Simulation summary

At the PBE0-D3(BJ)//ωB97X-D3(BJ) level, the gas-phase dissociative electron attachment e⁻ + SnOI → SnI + O⁻ (remark: not checked against measurements) shows a 0 K thermochemical threshold energy of 1.95 eV.